DFT results

Compound; Space group; System; Method; Calculated Eg [eV]
MoWB; P4/mbm, no. 127; -; hybrid DFT (HSE06); 0.00
Ag5Cu; P4/mmm; (110) surface, 4.0 Å film; DFT-PBEsol; 0.00